{"compound": "ZrPdSb", "space_group": "Pnma", "system": "(001) surface, 7.9 Å film", "method": "HISS", "work function Φ [eV]": 3.69}
{"compound": "(11-20) Hf2AlN surface", "space_group": "R-3m", "system": "9.5-Å-thick slab", "method": "GGA-PBEsol", "work function Φ [eV]": 3.41}
{"compound": "TiCoAgAl", "space_group": "P4mm", "system": "(110) surface, 16.1 Å film", "method": "SOGGA", "work function Φ [eV]": 4.21}
{"compound": "(100) Ba2InTe4 surface", "space_group": "P21/m", "system": "7.8-Å-thick slab", "method": "DFT-LDA", "remark": "doubtful", "work function Φ [eV]": 4.71}
{"compound": "(110) B2 YAl surface", "system": "5.0-Å-thick slab", "method": "HSEsol", "remark": "doubtful", "work function Φ [eV]": 3.19}
{"compound": "VIr3In2", "space_group": "P4/mmm", "system": "(101) surface, 8.4 Å film", "method": "vdW-DF-cx", "work function Φ [eV]": 4.03}
{"compound": "(010) BaCaZn surface", "space_group": "C2/m", "system": "4.4-Å-thick slab", "method": "HSEsol", "work function Φ [eV]": 2.49}
{"compound": "(11-20) VPdS2 surface", "space_group": "P-6m2", "system": "7.7-Å-thick slab", "method": "r²SCAN+SOC", "work function Φ [eV]": 4.68}